Calculated properties

| Formula | Symmetry | Case | Theory | Result |
|---|---|---|---|---|
| D019 MoIr<sub>3</sub> | - | (11-20) biaxial strain, ε = +2.4% | PET-MAD-S 1.6 (machine-learned potential) | lowest q = 0 optical phonon frequency ν<sub>opt</sub> (minus sign if imaginary) 83.53 cm-1 |
| Ag<sub>2</sub>CdSnS<sub>4</sub> | Pm | - | DFT (r2SCAN) | lowest q = 0 optical phonon frequency ν<sub>opt</sub> (minus sign if imaginary) 22.89 cm-1 |
| AlBAs2 | P-4m2 | - | PET-OMat-S (machine-learned potential) | lowest q = 0 optical phonon frequency ν<sub>opt</sub> (minus sign if imaginary) 79.10 cm-1 |
| Sr2Au3Ge | R-3m | +1.5% biaxial strain in the (0001) plane, other dimensions held | MACE-MPA-0 (machine-learned potential) | lowest q = 0 optical phonon frequency ν<sub>opt</sub> (minus sign if imaginary) -26.48 cm-1 |
| Ba<sub>2</sub>LaTaO<sub>6</sub> | R-3 | uniaxial strain ∥ [1-100]: +2.4%, transverse dimensions constant | DFT (r2SCAN) | lowest q = 0 optical phonon frequency ν<sub>opt</sub> (minus sign if imaginary) 44.95 cm-1 |
| cubic antiperovskite K<sub>3</sub>AuO | - | - | DFT (PBEsol) | lowest q = 0 optical phonon frequency ν<sub>opt</sub> (minus sign if imaginary) 45.62 cm-1 |
| Y<sub>3</sub>Sc<sub>2</sub>Ga<sub>2</sub>N<sub>7</sub> | R-3m | - | PET-MAD-S 1.6 (machine-learned potential) | lowest q = 0 optical phonon frequency ν<sub>opt</sub> (minus sign if imaginary) 59.51 cm-1 |
| NaLaTiO4 | P4/nmm | - | DFT (PBEsol) | lowest q = 0 optical phonon frequency ν<sub>opt</sub> (minus sign if imaginary) 66.65 cm-1; orientationally averaged electronic relative permittivity ε<sub>r</sub>,∞ 4.596; static refractive index n(0) averaged over directions 2.144; signed birefringence (n<sub>ε</sub> − n<sub>ω</sub>) -0.125 |
| HfTiRu<sub>2</sub> | Fm-3m | (001) biaxial strain, ε = +2.4% | DFT (PBEsol) | lowest q = 0 optical phonon frequency ν<sub>opt</sub> (minus sign if imaginary) 166.0 cm-1 |
| Si3Ge7 | R3m | +2% biaxial strain in the (0001) plane | DFT (PBEsol) | lowest q = 0 optical phonon frequency ν<sub>opt</sub> (minus sign if imaginary) 47.73 cm-1 |
| CuAuSn | I4/mmm | (001) biaxial strain, ε = +1.5% | PET-OMAD-S (machine-learned potential) | lowest q = 0 optical phonon frequency ν<sub>opt</sub> (minus sign if imaginary) 16.83 cm-1 |
| PtNiGe2Si2 | R-3m | - | hybrid DFT (HSE06) | lowest q = 0 optical phonon frequency ν<sub>opt</sub> (minus sign if imaginary) 55.96 cm-1 |
| GeSn6C | P3m1 | -1.2% biaxial strain in the (0001) plane | DFT (PBEsol) | lowest q = 0 optical phonon frequency ν<sub>opt</sub> (minus sign if imaginary) 19.40 cm-1 |
| Mg2Hg2Se3Te | P3m1 | - | vdW-DF3-opt1 | lowest q = 0 optical phonon frequency ν<sub>opt</sub> (minus sign if imaginary) 16.03 cm-1 |
| Li2RuIn | F-43m | - | DFT (LDA) | lowest q = 0 optical phonon frequency ν<sub>opt</sub> (minus sign if imaginary) 183.4 cm-1 |
| Ba2Au3Ga | Pmm2 | - | DFT (r2SCAN) | lowest q = 0 optical phonon frequency ν<sub>opt</sub> (minus sign if imaginary) 47.44 cm-1 |